Calculated properties

compound; space group; functional; result
LiVN2; #122; HSE06; "single-crystal elastic constant C13 77.07 GPa; single-crystal elastic constant C33 166.5 GPa; single-crystal elastic constant C44 70.06 GPa; isotropic Poisson ratio (VRH) 0.256; isotropic aggregate VP 7.228 km s⁻¹; aggregate shear-wave velocity VS 4.140 km s⁻¹"
LaAlSe2; #31; PBEsol; "directionally averaged hole effective mass (harmonic mean) 0.351 m_0; GH 40.43 GPa; isotropic Young's modulus in the Voigt–Reuss–Hill (VRH) scheme 99.95 GPa; isotropic Poisson ratio (VRH) 0.236; isotropic aggregate VP 4.511 km s⁻¹"